{"compound": "KH2PO3Te", "space_group": "Cm", "method": "r2SCAN meta-GGA", "remark": "doubtful", "hole effective mass (harmonic mean over directions) [m_0]": 1.659}
{"compound": "Ge1 Pt1 Ru3 Si3", "space_group": "Pm", "method": "DFT (PBE)", "remark": "doubtful: it includes the strain energy of another functional's geometry", "enthalpy of formation [eV per atom]": -0.52}
{"compound": "Hf1 O6 Pb2 Ru1", "space_group": "C2/m", "method": "SevenNet-l3i5 (machine-learned potential)", "incompressibility [GPa]": 175}
{"compound": "CaInAs", "space_group": "P-62m", "system": "on the lattice of CaAgAs", "method": "revPBE", "remark": "doubtful", "DOS at EF [states/eV per atom]": 0.477}
{"compound": "BaNCTeCl", "space_group": "P21/m", "system": "+2.4% biaxial strain in the (100) plane", "method": "mBJ", "remark": "doubtful", "conduction-band effective mass [m_0]": 2.16}
{"compound": "Ag1 Ta1", "space_group": "Cmmm", "method": "DFT (PBEsol)", "ρ_calc [g/cm^3]": 14.09, "mean nearest-neighbour (NN) spacing [Å]": 2.721, "length of lattice vector a [Å]": 3.223, "b lattice parameter [Å]": 4.386, "cell parameter along the c axis [Å]": 4.819, "⟨d⟩ from the Ta site to its 14 NNs [Å]": 2.997}
{"compound": "H2 Na2 O1 Te1", "space_group": "Pm", "method": "GW (G0W0@PBEsol)", "calculated E_gap [eV]": 3.36}
{"compound": "PtCoGeSi", "space_group": "Pmc21", "method": "DFT (PBEsol)", "remark": "doubtful: it includes the strain energy of another functional's geometry", "enthalpy of formation [eV per atom]": -0.54}